Task: estimate the DFT (PBEsol) result for NbInC$_{2}$ (P3m1) (P3m1 ordering, 38% unlike pairs).
Answer: E$_{form}$ 0.60 eV/atom

Q: What does TPSS give for PbMgIn$_{2}$ (P6$_{3}$/mmc)?
A: The E$_{form}$ is 0.09 eV/atom.

Task: estimate the PBE+D4 result for Al$_{2}$GaInO$_{6}$ (Cm) (remark: doubtful: it includes the strain energy of another functional's geometry).
Answer: E$_{form}$ -2.42 eV/atom

Task: estimate the DFT (PBE) result for ordered WS$_{0.75}$Se$_{1.25}$ (P3m1) (P3m1 ordering, 30% unlike pairs) (remark: doubtful: it includes the strain energy of another functional's geometry).
Answer: E$_{form}$ -0.65 eV/atom